Computed values

gas-phase ion-pair dissociation e⁻ + SnBr3I → SnBr2I⁺ + Br⁻ + e⁻ by r2SCAN-D4//ωB97X-D3(BJ) (remark: not checked against measurements) → thermochemical threshold energy at 0 K 7.66 eV
gas-phase reaction SnCpMe3 → SnCpMe2 + Me by r2SCAN-D4//PBE0-D3(BJ) → bond dissociation enthalpy at 298 K 254.1 kJ/mol
In-Ga-Zn oxide (amorphous, 10:1:1 metal atomic ratio), O atom (bonded to 4 In at 2.12 to 2.30 Å) (the lower in coupling of 2 such), non-defective cell, melt-quench realization 4 by HSE06 on r2SCAN geometries (remark: such values missed their lab check; a learned potential made the glass) → quadrupole coupling C_Q of ¹⁷O 1.45 MHz
polar orthorhombic (Pca21) Hf0.5Zr0.5O2 with Sm on 6.25% of the cation sites and compensating vacancies on 1.56% of the O sites, no applied stress, Hf15Zr15Sm2O63 quasirandom supercell (one configuration), homogeneous reversal via polar-spacer layer interchange by r2SCAN+rVV10 (remark: not checked against measurements) → switching barrier 49.3 meV per formula unit, energy of the reversed state relative to the start, with the dopants left in place 21.1 meV per formula unit, spontaneous polarization (half the charge switched along c) 48.0 μC/cm²